Calculations on the reaction [C3H3N2]H* + Hf(NMe2)4 → [C3H3N2]Hf(NMe2)3* + HNMe2 (Hf(NMe2)4 = tetrakis(dimethylamido)hafnium) at a full inhibitor layer of imidazole (bound by imidazole + OH* → C3H3N2* + H2O; 3.3 per nm²) on amorphous HfO2 with 6.7 OH per nm² (1.19 nm² cell) with HSE06-D3(BJ)//r2SCAN+rVV10 (remark: not checked against measurements; one patch of a glass that a learned potential made) yield a saddle-point energy relative to the isolated reactants of -0.96 eV, an energy of the adsorbed products relative to the separated reactants of -1.76 eV and a ΔE_rxn (separated reactants → separated products) of -1.23 eV.

Calculations on the reaction Ru(tmm)(CO)3 → Ru(tmm)(CO)2* + CO* (Ru(tmm)(CO)3 = tricarbonyl(trimethylenemethane)ruthenium) at a full inhibitor layer of butyltrihydroxysilane (bound by Si(nBu)(OH)3 → SiC4H11O3* + ½ H2; 5.1 per nm²) on clean Ru(0001) (supercell area of 1.57 nm²) with optB88-vdW//r2SCAN+rVV10 (remark: not checked against measurements; a structure isn't fully relaxed; from a constrained structure, not a true saddle; the inhibitors move aside, over an unknown barrier) yield a saddle-point energy relative to the isolated reactants of 5.37 eV, a barrier height measured from the adsorbed state of 5.91 eV and a ΔETS, inhibited minus uninhibited surface, each at its best site of 8.52 eV.

With transition-state theory on rev-vdW-DF2//r2SCAN+rVV10, we obtain for the reaction Ru(chd)(CO)2* + H2 → Ru(chd)(CO)(H2)* + CO on hydroxylated monoclinic ZrO2(-111), with 4.5 bridging OH per nm², carrying the product of Ru(chd)(CO)3 → Ru(chd)(CO)2* + CO (in-plane cell area 1.33 nm², pressure of the gas 10 Pa) (remark: not checked against measurements) a log10 of net reaction events per site per second at 150 °C, disregarding competing reactions of -12.3, a log10 of net reaction events per site per second at 250 °C, disregarding competing reactions of -9.1, a log10 of net reaction events per site per second at 350 °C, disregarding competing reactions of -7.0 and a log10 of net reaction events per site per second at 450 °C, disregarding competing reactions of -5.4.

Calculations on WCl5 adsorbed on a full inhibitor layer of butanethiol (bound by BuSH → C4H9S* + ½ H2; 6.1 per nm²) on clean W(110) (supercell area of 1.48 nm²) with rev-vdW-DF2//r2SCAN+rVV10 (remark: not checked against measurements; the adsorbed precursor is ionized, so this holds only at about one per cell) yield an adsorption energy for molecular (undissociated) adsorption, negative if favorable of -1.00 eV.

Calculations on the reaction O-[C3H9Si]* + Si(OH)(OtBu)3 → O-Si(OtBu)3* + [C3H9Si]OH (Si(OH)(OtBu)3 = tris(tert-butoxy)(hydroxy)silane) at a full inhibitor layer of (dimethylamino)trimethylsilane (bound by SiMe3(NMe2) + H* → SiC3H9* + C2H7N; 0.7 per nm²) on methylated a-SiO2 representing SiOCH, with surface densities of 2.8 nm⁻² for Si-CH3 and 1.4 nm⁻² for OH (in-plane cell area 1.45 nm², pressure of the gas 10 Pa) with transition-state theory on r2SCAN+rVV10 (remark: not checked against measurements; a higher saddle may lie on the way; from a constrained structure, not a true saddle; one patch of a glass that a learned potential made; the slab may have a lower form; with estimated vibrations) yield a log10(ν / s⁻¹) of the reaction out of the adsorbed state at 250 °C of 12.1 and a log10 k_fwd (k_fwd in s⁻¹, adsorbed reactant) at 250 °C of -19.3.

Calculations on RuO4 adsorbed on a full inhibitor layer of thiophene (bound by thiophene → C4H3S* + ½ H2; 4.7 per nm²) on clean Cu(111) (supercell area of 1.48 nm²) with transition-state theory on optB88-vdW//r2SCAN+rVV10 (remark: not checked against measurements; it binds more strongly between the inhibitors; the adsorbed precursor is ionized, so this holds only at about one per cell; with estimated vibrations) yield an Arrhenius activation energy of molecular desorption at 250 °C of 0.84 eV, a log10 of the molecular desorption rate constant in s⁻¹ at 150 °C of 5.4, a log10 of the molecular desorption rate constant in s⁻¹ at 250 °C of 7.3 and a log10 of the molecular desorption rate constant in s⁻¹ at 350 °C of 8.6.

With r2SCAN+rVV10, we obtain for the reaction MoO2Cl2 → MoO2Cl2* (between the inhibitors) at a full inhibitor layer of 3-hexyne (bound by hexyne + H* → C6H11*; 2.8 per nm²), less one molecule per cell, on Co native oxide surface model: wurtzite CoO(0001), 5.7 OH/nm², all bridging (supercell area of 1.40 nm²) (remark: not checked against measurements; a lower path may exist; a surface atom is drawn up, over an unknown barrier; the reference layer relaxed to a lower form; the top may be a constrained point on the way into the layer) a saddle-point energy relative to the isolated reactants of -0.12 eV and a barrier height measured from the adsorbed state of 2.09 eV.

Calculations on MoCl5 adsorbed on a full inhibitor layer of butanal (bound by butanal → C4H7O* + ½ H2; 6.1 per nm²) on clean Co(0001) (supercell area of 1.47 nm²) with r2SCAN+rVV10 (remark: the adsorbed precursor is ionized, so this holds only at about one per cell) yield a nearest-neighbor distance from the molecule's Mo to inhibitor H of 2.81 angstrom, a precursor Mo height relative to the top of the undisturbed layer (highest heavy atom) of 3.0 angstrom and a Bader charge of the adsorbate of -0.57 e.

Calculations on the initial uptake of MoOCl4 with no inhibitor on Si(100)-(2×1), with one NH2 and one H on each dimer, and every NH2 on the same side of the row versus amorphous SiO2 with 4.1 OH per nm² (under 10 Pa of precursor) with transition-state theory on HSE06-D3(BJ)//r2SCAN+rVV10 (no better than guessing on published processes) (remark: r2SCAN+rVV10 missed its lab check on sticking probabilities; first steps on ideal surfaces, not a film's selectivity; one patch of a glass that a learned potential made; the slab has a lower form; this approach missed its lab check on selectivity) yield a log10 rate ratio for precursor uptake on nitrided Si versus SiO2 (nitrided Si over SiO2) at 250 °C of 1.1, a log10 rate ratio for precursor uptake on nitrided Si versus SiO2 (nitrided Si over SiO2) at 400 °C of 1.9 and a log10 rate ratio for precursor uptake on nitrided Si versus SiO2 (nitrided Si over SiO2) at 550 °C of 2.4.

Calculations on the reaction PH2(tBu) → PH2* + tBu* (PH2(tBu) = (tert-butyl)phosphine) on H-terminated Ge(100)-(2×1), one H per surface dimer atom (supercell area of 1.28 nm²) with HSE06-D3(BJ)//r2SCAN+rVV10 (remark: not checked against measurements) yield an energy of the adsorbed products relative to the separated reactants of 0.88 eV.

With r2SCAN+rVV10, we obtain for the reaction C2H5S* → C2H5* + S* at a full inhibitor layer of diethyl sulfide (bound by Et2S → C2H5S* + C2H5*; 2.2 per nm²) on clean TiN(100) surface (supercell area of 1.78 nm²) (remark: this method missed its lab check on layers' densities and losses; the reference surface relaxed to a lower form) an activation barrier of 1.59 eV.

With r2SCAN+rVV10, we obtain for tricarbonyl(2,3-dimethylbutadiene)ruthenium adsorbed on a-Si3N4 with 4.3 F/nm² and 4.3 NH/nm² (supercell area of 1.16 nm²) (remark: not checked against measurements; one patch of a glass that a learned potential made; the slab has a lower form) an adsorption energy for molecular (undissociated) adsorption, negative if favorable of -0.80 eV.

Calculations on the reaction O-H* + Si(nPr)(OMe)3 → O-Si(nPr)(OMe)2* + MeOH (Si(nPr)(OMe)3 = trimethoxy(propyl)silane) on amorphous WO3 with 4.1 OH per nm² (a model of tungsten's native oxide) (1.46 nm² cell) with rev-vdW-DF2//r2SCAN+rVV10 (remark: r2SCAN+rVV10 missed its lab check on barriers; a higher saddle may lie on the way; an approximate top, which may be no true saddle; one patch of a glass that a learned potential made) yield a barrier height measured from the adsorbed state of 0.76 eV and a saddle-point energy relative to the isolated reactants of -0.38 eV.

With transition-state theory on HSE06-D3(BJ)//r2SCAN+rVV10, we obtain for the reaction Mo(PhEt)2 → Mo(PhEt)* + PhEt (Mo(PhEt)2 = bis(ethylbenzene)molybdenum) on bare amorphous Al2O3 (1.11 nm² cell, gas at 10 Pa) (remark: r2SCAN+rVV10 missed its lab check on sticking probabilities; a lower path may exist; from a constrained structure, not a true saddle; one patch of a glass that a learned potential made; with estimated vibrations) a log10 of the reaction probability per surface collision at 250 °C of -3.5.

With r2SCAN+rVV10, we obtain for the reaction Si(NCO)4 → Si(NCO)3* + NCO* at a full inhibitor layer of butanethiol (bound by BuSH → C4H9S* + ½ H2; 5.9 per nm²) on clean Mo(110) (supercell area of 1.54 nm²) (remark: not checked against measurements; the inhibitors move aside, over an unknown barrier) an energy of the adsorbed products relative to the separated reactants of -0.12 eV.

With transition-state theory on optB88-vdW//r2SCAN+rVV10 (no better than guessing on published processes), we obtain for the initial uptake of methoxo(methyl)bis(methylcyclopentadienyl)hafnium with no inhibitor on bare Cu(111) versus α-cristobalite SiO2(101) with 4.9 NH2 per nm² (precursor at 10 Pa) (remark: r2SCAN+rVV10 missed its lab check on sticking probabilities; first steps on ideal surfaces, not a film's selectivity; the limits are for a further step that takes 1 s or no time; the slab has a lower form; this approach missed its lab check on selectivity; uptake on Cu(111) may be too high) a lower limit of log10 of the uptake rate on Cu(111) over that on aminated cristobalite (150 °C) of 0.3, a lower limit of log10 of the uptake rate on Cu(111) over that on aminated cristobalite (250 °C) of 0.4, a lower limit of log10 of the uptake rate on Cu(111) over that on aminated cristobalite (350 °C) of 0.6, a upper limit of log10 of the uptake rate on Cu(111) over that on aminated cristobalite (150 °C) of 8.5, a upper limit of log10 of the uptake rate on Cu(111) over that on aminated cristobalite (250 °C) of 7.1 and a upper limit of log10 of the uptake rate on Cu(111) over that on aminated cristobalite (350 °C) of 6.2.